Compound & Symmetry & Method & Bulk modulus [GPa] \\
\hline
CaMgSe2 & R-3m & GGA-PBEsol & 58 \\
MoGeSi & C2/c & GGA-PBEsol & 194 \\
In2Te5 & I4/m & PET-OMAD-S (machine-learned potential) & 23 \\
ikunolite (Bi4S3) & R-3m & GGA-PBEsol & 43 \\
Al8HfY3 & P3m1 & MACE-MPA-0 (machine-learned potential) & 90 \\
C4MoTi2W & R3m & GGA-PBEsol & 319 \\
Zr2MoPd & P4/mmm & GGA-PBEsol & 158 \\
La5Te & P4/mmm & GGA-PBEsol & 35 \\
Hf3Zr2S6Se4 & P3m1 & PET-OMat-S+D3(BJ) (machine-learned potential) & 41 \\
AlAsB3N3 & Cm & HISS & 255 \\
V2In & I4/mmm & PET-OMat-S (machine-learned potential) & 126 \\
GeSi3Sn4 & Cm & PET-MAD-S 1.6 (machine-learned potential) & 56 \\